{"formula": "Zn₂Ga₂C₃", "sg": "R3m", "xc": "optB88-vdW", "volume per atom [Å3/atom]": 13}
{"formula": "Ga₈Se₅S₃", "sg": "P3m1", "case": "+0.5% biaxial strain in the (0001) plane", "xc": "PBE+D3(BJ)", "volume per atom [Å3/atom]": 24}
{"formula": "AuGa₃", "sg": "Amm2", "xc": "PBEsol", "volume per atom [Å3/atom]": 18}
{"formula": "In₅P₂As₂Sb", "sg": "R3m", "xc": "LDA", "volume per atom [Å3/atom]": 28}